Simulation summary

formula & space group & system & theory & remark & highest stable charge q [e] & lowest stable charge state [e] \\
\hline
MgSe$_4$Zn$_3$ & P$\bar{4}$3m, no. 215 & zinc-site chromium (CrZn), atomically ordered alloy & DD-RSH-CAM & this method missed its lab check & 1 & -1 \\